Calculations on a tantalum-for-niobium substitution (Ta(Nb)) in Nb3S4 [P6_3/m] (on 1 of 12 sublattice sites) with optB88-vdW (remark: doubtful: it includes the strain energy of another functional's geometry) yield a substitution energy of 0.34 eV.